formula	symmetry	case	functional	remark	result
NaH2Sb3O9	P-1	-	GGA-PBE	doubtful: it includes the strain energy of another functional's geometry	formation energy -1.22 eV/atom
SiO2	Fd-3m	+1.2% uniaxial strain along [111]	GGA-PBEsol	-	energy relative to the unstrained cell 1.532 meV/atom; uniaxial stress, positive in tension 2.477 GPa
Al4C2Ge	R3m	-	PET-MAD-S 1.6 (machine-learned potential)	-	lowest optical phonon at the zone centre (negative if imaginary) 67.18 cm⁻¹
lanthanum scandium oxide	I4/mcm, no. 140	pressure: 7.5 GPa	GGA-PBEsol	-	change in volume -4.042 %